Computed values

gaseous MnH2⁻, quintet, anion of: manganese dihydride | ωB97X-D3(BJ) | Hirshfeld charge on Mn -0.44 e | Hirshfeld charge per H atom -0.28 e | integrated spin density on the Mn atom (Hirshfeld partitioning) 4.01 | spin population (Hirshfeld) of each hydrogen atom -0.01